DFT results

Q: What does HSE06 give for a (010)-oriented WPt5 surface (Cmmm) (film 5.9 angstroms in thickness)?
A: The density of electronic states g(E) within roughly 0.2 eV on either side of the Fermi level is 0.849 states/eV per atom.

Task: estimate the PBEsol result for Sr2Pd4As3 (I-4m2) (remark: doubtful).
Answer: density of electronic states g(E) within roughly 0.2 eV on either side of the Fermi level 0.511 states/eV per atom